DFT results

ordered Ba2Sr0.25Ca0.75NBi (space group I4/mmm)
functional: DFT (PBEsol)
Ba2SrNBi–Ba2CaNBi mixing energy (P4/mmm endmembers as reference): 0.612 meV/atom